We ran r2SCAN meta-GGA on lapieite (CuNiS₃Sb) and found that its average Bader volume of Cu is 13.0 Å3, its average Bader volume of Ni is 12.4 Å3, its average Bader volume of Sb is 22.6 Å3 and its average Bader volume of S is 21.5 Å3.
We ran r2SCAN meta-GGA on AgBaIn₂Mg₄ (R-3m) and found that its average Bader volume of Ba is 32.4 Å3, its average Bader volume of Mg is 10.5 Å3, its average Bader volume of Ag is 37.8 Å3 and its average Bader volume of In is 48.7 Å3.